Calculated properties

Crystal & Space group & System & observed & Theory & Remark & Result \\
\hline
GeMnSe$_{4}$ & C2/m & - & - & DFT-HSE06 & - & magnetic moment 0.5 Bohr magnetons per atom \\
FeCo10Ni & Pmm2 & - & - & OFR2 & - & density of states within about 0.4 eV of the Fermi energy 0.907 states/eV per atom; electron spin polarization in an energy window around E$_{F}$ -60.13 %; largest local spin magnetic moment μ$_{spin}$ 2.544 μB \\
AlO$_{8}$Ta$_{2}$Ti & I$\bar{4}$ & - & - & SevenNet-l3i5 (machine-learned potential) & - & elastic stiffness coefficient c$_{11}$ 432.5 GPa; elastic stiffness coefficient c$_{12}$ 205.4 GPa; elastic stiffness coefficient c$_{13}$ 152.0 GPa; elastic stiffness coefficient c$_{33}$ 316.2 GPa; elastic stiffness coefficient c$_{44}$ -45.37 GPa \\
Au$_{2}$Sc$_{2}$Zn$_{3}$ & C2/m & - & - & PET-MAD-S 1.6 (machine-learned potential) & - & ΔH$_{f}$ -0.6 eV per atom \\
NbO$_{4}$V & I$\bar{4}$m2 & - & - & DFT (LDA) & doubtful: it includes the strain energy of another functional's geometry & energy relative to the P$\bar{4}$21m phase 62.97 meV atom⁻¹ \\
Cs$_{2}$MgP$_{2}$Pb & P$\bar{4}$m2 & - & - & HLE17 & - & density of states within about 0.2 eV of the Fermi energy 0.196 states/eV per atom \\
F$_{6}$NiSr$_{2}$ & P$\bar{3}$m1 & - & - & DFT-HSE06 & - & calculated band gap 6.5 eV \\
C$_{4}$Ge$_{3}$Sn$_{3}$ & R3m & - & - & MS-PBEl & doubtful: it includes the strain energy of another functional's geometry & ΔH$_{f}$ 0.9 eV per atom \\
C$_{2}$N$_{2}$Te$_{2}$ & P2$_{1}$2$_{1}$2$_{1}$ & external pressure of 1 GPa & - & r2SCAN+D3(BJ) & doubtful & harmonic average of the effective mass of holes over crystal directions 2.575 m_0 \\
C$_{2}$Se$_{2}$SnTi$_{3}$ & P3m1 & - & - & RPA@r2SCAN & - & ΔH$_{f}$ -0.7 eV per atom \\
AsFe$_{2}$Ni$_{9}$ & P4/mmm & - & - & LDA+SOC & - & density of states within about 0.4 eV of the Fermi energy 1.001 states/eV per atom; largest local spin magnetic moment μ$_{spin}$ 2.757 μB; max. abs. orbital moment on a single atom 0.057 μB \\
Pd$_{3}$Te$_{8}$ & R$\bar{3}$ & external pressure of 8 GPa & - & DFT-PBEsol & - & mean atomic volume 22 Å^3/atom \\
1T-NbSe$_{2}$ & P$\bar{3}$m1 & - & a = 3.53, c = 6.29 Å (CdI2 type, listed with 1050 C); NbSe2 (2H, P63/mmc): density = 6.3 g/cm³ & r2SCAN+D3(BJ) & - & cell parameter a 3.483 angstrom; unit-cell parameter c 6.248 angstrom; density 6.345 g/cc; mean NN distance 2.599 angstrom; minimum nearest-neighbour distance for Nb 2.599 angstrom \\
PtTe & P63/mmc & - & - & DFT-HSE06 & - & density of states within about 0.2 eV of the Fermi energy 0.414 states/eV per atom; ⟨v$_{F}$⟩ 8.154 10⁵ m/s \\
Rb2TlCl5 & I4mm & - & - & r2SCAN+D3(BJ) & - & optical absorption threshold at 10 per micron 3.338 eV; power reflection coefficient at 589 nm 8.018 %; RI at 589 nm 1.790; extinction coefficient k at 589 nm 0.000; RI at 193 nm 1.688; extinction coefficient k at 193 nm 0.053 \\
Lu3PBi2 & P-3m1 & on the lattice of Y3PBi2 & - & DFT-r2SCAN & - & density of states within about 0.2 eV of the Fermi energy 0.170 states/eV per atom \\
CuNi$_{5}$P & P4/mmm & using the Pt$_{5}$CuP cell parameters & - & DFT-r2SCAN & - & density of states within about 0.2 eV of the Fermi energy 1.273 states/eV per atom; electron spin polarization in an energy window around E$_{F}$ -58.56 %; largest local spin magnetic moment μ$_{spin}$ 0.683 μB \\
Ge$_{2}$H$_{6}$O$_{2}$S & Cmcm & uniaxial strain ε = -1.5% along [010] & - & HSE06+D3 & - & calculated band gap 4.2 eV \\
Ni$_{3}$O$_{7}$Zn & R$\bar{3}$ & +2% (0001) biaxial strain, out-of-plane dimension fixed & - & DFT-HSE06 & - & mean NN distance 1.860 angstrom; distance from zinc to the closest atom in its first coordination shell 1.971 angstrom; first-shell Zn bond distance (max.) 2.027 angstrom \\
F$_{8}$InNa$_{5}$ & I$\bar{4}$ & - & - & DFT-r2SCAN & - & energy relative to the R$\bar{3}$m phase -0.09 meV atom⁻¹ \\
CaCoRuGe2 & F222 & F222 order & - & DFT-PBEsol & - & ΔH$_{f}$ -0.5 eV per atom \\
Tl2Al2SeS3 & C2/m & - & - & DFT-PBEsol & - & density 4.762 g/cc; mean NN distance 2.449 angstrom; cell parameter a 10.71 angstrom; unit-cell parameter b 5.804 angstrom; unit-cell parameter c 14.34 angstrom; conventional unit-cell parameter β 93.56 ° \\
TiVGe2 & Pmm2 & +3% biaxial strain in the (100) plane, other dimensions held & - & DFT-PBEsol & - & density of states within about 0.2 eV of the Fermi energy 0.666 states/eV per atom; ⟨v$_{F}$⟩ 3.956 10⁵ m/s; E$_{strained}$ − E$_{unstrained}$ 26.49 meV atom⁻¹; half-trace of the in-plane stress tensor (compression negative) 9.181 GPa \\
RhC$_{6}$N$_{6}$H$_{3}$ & P$\bar{3}$1m & -2.4% (0001) biaxial strain & unstrained RhC6N6H3 (trigonal, P-31m): a = 6.56, c = 5.89 Å & DFT-HSE06 & - & cell parameter a 6.552 angstrom; unit-cell parameter c 5.819 angstrom; density 2.011 g/cc; mean NN distance 1.223 angstrom; distance from carbon to the closest atom in its first coordination shell 1.148 angstrom; first-shell C bond distance (max.) 1.148 angstrom \\